Calculated properties

Compound; Space group; Case; Functional; Remark; Result
inverse spinel zinc orthostannate; P4_122, No. 91; substitutional nickel on the tin site (Ni_Sn); DD-RSH-CAM; -; "distance between Ni and its nearest neighbor O in the -1 charge state 1.94 Å; nickel displacement from the lattice site in the -1 charge state 0.01 Å; distance between Ni and its nearest neighbor O in the -2 charge state 2.05 Å; nickel displacement from the lattice site in the -2 charge state 0.00 Å"
cubic strontium titanate; -; substitutional nickel on the titanium site (Ni_Ti); HSE06 hybrid DFT; this charge state isn't settled; "distance between Ni and its nearest neighbor O in the +2 charge state 1.82 Å; nickel displacement from the lattice site in the +2 charge state 0.20 Å"
orthorhombic strontium bismuth tantalate; Cmc2_1, No. 36; substitutional nickel on the strontium site (Ni_Sr); HSE06 hybrid DFT; this charge state isn't settled; "distance between Ni and its nearest neighbor O in the +1 charge state 1.89 Å; nickel displacement from the lattice site in the +1 charge state 1.14 Å; distance between Ni and its nearest neighbor O in the 0 charge state 2.00 Å; nickel displacement from the lattice site in the 0 charge state 0.85 Å; distance between Ni and its nearest neighbor O in the -1 charge state 1.96 Å; nickel displacement from the lattice site in the -1 charge state 1.33 Å"